{"formula": "OsLaO₄", "sg": "P2₁/c", "xc": "r2SCAN linear response, Monte Carlo", "T_N (linear response) [K]": 369}
{"formula": "K2CuMn2(SH)S3", "sg": "Aem2", "case": "transition: Néel", "xc": "r2SCAN linear response, Monte Carlo", "T_N (linear response) [K]": 291}